Task: estimate the r2SCAN meta-GGA result for SmRhZn (Pnma).
Answer: colour CIELAB (L*) 79, colour CIELAB (a*) -1, colour CIELAB (b*) 0.00 and colour CIELAB (C*) 1

Task: estimate the r2SCAN+rVV10 result for In3Te (Imm2, no. 44).
Answer: colour CIELAB (L*) 87, colour CIELAB (a*) -2, colour CIELAB (b*) 0.00 and colour CIELAB (C*) 2

Q: What does r2SCAN meta-GGA give for Mg2PtAu (P4/mmm)?
A: The colour CIELAB (L*) is 89, the colour CIELAB (a*) is 0.00, the colour CIELAB (b*) is 1 and the colour CIELAB (C*) is 1.

Task: estimate the r2SCAN meta-GGA result for Sr2Ni2Zn15 (R-3m, no. 166).
Answer: colour CIELAB (L*) 85, colour CIELAB (a*) 0.00, colour CIELAB (b*) 1 and colour CIELAB (C*) 1

Q: What does r2SCAN meta-GGA give for Ta4Nb4Au (I4/mmm, no. 139)?
A: The colour CIELAB (L*) is 81, the colour CIELAB (a*) is 1, the colour CIELAB (b*) is 5 and the colour CIELAB (C*) is 5.

Q: What does r2SCAN meta-GGA give for Ti2RhPd (P4/mmm, no. 123)?
A: The colour CIELAB (L*) is 76, the colour CIELAB (a*) is 2, the colour CIELAB (b*) is 2 and the colour CIELAB (C*) is 3.

Task: estimate the r2SCAN meta-GGA result for Ta2Ru5AlB2 (P4/mbm, no. 127).
Answer: colour CIELAB (L*) 77, colour CIELAB (a*) -1, colour CIELAB (b*) 0.00 and colour CIELAB (C*) 1

Task: estimate the r2SCAN meta-GGA result for Ti5MnGa2 (I4/mmm).
Answer: colour CIELAB (L*) 78, colour CIELAB (a*) 0.00, colour CIELAB (b*) -2 and colour CIELAB (C*) 2

Q: What does r2SCAN meta-GGA give for Ta3SnC2 (P63/mmc)?
A: The colour CIELAB (L*) is 81, the colour CIELAB (a*) is 0.00, the colour CIELAB (b*) is 5 and the colour CIELAB (C*) is 5.

Q: What does r2SCAN+rVV10 give for Mg4Bi3 (I-43d, no. 220)?
A: The colour CIELAB (L*) is 78, the colour CIELAB (a*) is 2, the colour CIELAB (b*) is -2 and the colour CIELAB (C*) is 3.

Q: What does r2SCAN meta-GGA give for Ir4Zn5Ga (C2/m, no. 12)?
A: The colour CIELAB (L*) is 80, the colour CIELAB (a*) is 1, the colour CIELAB (b*) is 6 and the colour CIELAB (C*) is 6.

Q: What does r2SCAN meta-GGA give for LaZr8 (I4/mmm, no. 139)?
A: The colour CIELAB (L*) is 82, the colour CIELAB (a*) is 1, the colour CIELAB (b*) is 3 and the colour CIELAB (C*) is 3.

Q: What does r2SCAN meta-GGA give for Y3Rh2PtIn3 (P-62m)?
A: The colour CIELAB (L*) is 74, the colour CIELAB (a*) is -4, the colour CIELAB (b*) is -6 and the colour CIELAB (C*) is 7.

Task: estimate the r2SCAN meta-GGA result for TiNbMo (I4mm, no. 107).
Answer: colour CIELAB (L*) 82, colour CIELAB (a*) -1, colour CIELAB (b*) 2 and colour CIELAB (C*) 2

Q: What does r2SCAN meta-GGA give for ScRu6Al5 (Immm, no. 71)?
A: The colour CIELAB (L*) is 65, the colour CIELAB (a*) is 13, the colour CIELAB (b*) is -4 and the colour CIELAB (C*) is 13.

Q: What does r2SCAN meta-GGA give for ZrP2 (P4/nmm)?
A: The colour CIELAB (L*) is 79, the colour CIELAB (a*) is -5, the colour CIELAB (b*) is 4 and the colour CIELAB (C*) is 6.

Q: What does r2SCAN meta-GGA give for Ti2CoAg (P4/mmm, no. 123)?
A: The colour CIELAB (L*) is 74, the colour CIELAB (a*) is 4, the colour CIELAB (b*) is -1 and the colour CIELAB (C*) is 4.

Q: What does r2SCAN meta-GGA give for ScRhGa2 (Cmcm)?
A: The colour CIELAB (L*) is 75, the colour CIELAB (a*) is 6, the colour CIELAB (b*) is 2 and the colour CIELAB (C*) is 6.

Task: estimate the r2SCAN meta-GGA result for Er3NiSi3 (C2/m).
Answer: colour CIELAB (L*) 72, colour CIELAB (a*) -2, colour CIELAB (b*) 1 and colour CIELAB (C*) 2

Q: What does r2SCAN meta-GGA give for Y2AuZn5 (Cmcm, no. 63)?
A: The colour CIELAB (L*) is 83, the colour CIELAB (a*) is 3, the colour CIELAB (b*) is 10 and the colour CIELAB (C*) is 10.

Task: estimate the r2SCAN meta-GGA result for Pd4Pt5Zn (P4/mmm, no. 123).
Answer: colour CIELAB (L*) 88, colour CIELAB (a*) 0.00, colour CIELAB (b*) 4 and colour CIELAB (C*) 4

Q: What does r2SCAN meta-GGA give for Zr6O (P-31c, no. 163)?
A: The colour CIELAB (L*) is 81, the colour CIELAB (a*) is 0.00, the colour CIELAB (b*) is 1 and the colour CIELAB (C*) is 1.

Task: estimate the r2SCAN meta-GGA result for GdZrAu2Ga2 (P-6m2, no. 187).
Answer: colour CIELAB (L*) 77, colour CIELAB (a*) 0.00, colour CIELAB (b*) 2 and colour CIELAB (C*) 2

Task: estimate the r2SCAN meta-GGA result for Hf3Zr2In (Cmmm, no. 65).
Answer: colour CIELAB (L*) 78, colour CIELAB (a*) 3, colour CIELAB (b*) 0.00 and colour CIELAB (C*) 3